crystal  space group  theory  tuned share of exact exchange at short range [%]  spread of the Wannier function that it's tuned on [Å²]
ordered LiSb0.5As0.5  P2_12_12_1  an optimally tuned hybrid (PBE-based)  20.0  5.03
Cl1 Sb1 Sn1 Te2  R3m  an optimally tuned hybrid (PBE-based)  20.4  6.17
Ge1 Pd1 S3  C2/m  an optimally tuned hybrid (PBE-based)  29.0  1.98
Al1 Ga1 O3  R-3  an optimally tuned hybrid (PBE-based)  30.5  0.86